| compound | system | theory | lattice constant a [Å] | lattice constant b [Å] | mean distance to the nearest neighbour [Å] | height between the outermost atoms [Å] |
|---|---|---|---|---|---|---|
| NbSi2 | (0001) film, about 9 Å thick | GGA-PBEsol | 4.769 | 8.260 | 2.563 | 6.600 |